Task: estimate the HSEsol result for Cr substituting for Nb in tetragonal TaNbMo₆ in P4/mmm (1 out of 4).
Answer: density of states within about 0.4 eV of the Fermi energy 0.397 states/eV per atom

Task: estimate the PBEsol result for In substituting for Al (10-fold site) in orthorhombic Zr₂Al₃ in Fdd2 (1 out of 18).
Answer: density of states within about 0.4 eV of the Fermi energy 0.585 states/eV per atom

Q: What does HSE06 give for S substituting for N in cubic Zr₄N in Pm3̄m (1 out of 8)?
A: The density of states within about 0.4 eV of the Fermi energy is 0.656 states/eV per atom.

Q: What does r2SCAN+SOC give for orthorhombic TiV₅W₆ in Immm?
A: The density of states within about 0.4 eV of the Fermi energy is 0.969 states/eV per atom.

Task: estimate the r2SCAN+D3(BJ) result for a neutral H interstitial in TaW3S3Se5 in P3m1 (36-atom cell).
Answer: density of states within about 0.4 eV of the Fermi energy 0.136 states/eV per atom

Task: estimate the r2SCAN+SOC result for a neutral Pt vacancy defect (site 2 of 4) in tetragonal Hf₂Pt₉Bi in P4/mmm (24 atoms per supercell).
Answer: density of states within about 0.4 eV of the Fermi energy 0.413 states/eV per atom

Q: What does rVV10 give for a neutral Se vacancy defect (site 2 of 5) in trigonal HfPt₄Se₁₀ in P3̄m1 (45 atoms per supercell)?
A: The density of states within about 0.4 eV of the Fermi energy is 0.269 states/eV per atom.

Task: estimate the LDA result for monoclinic Ta₅Nb₅W₂ in C2/m.
Answer: density of states within about 0.4 eV of the Fermi energy 1.131 states/eV per atom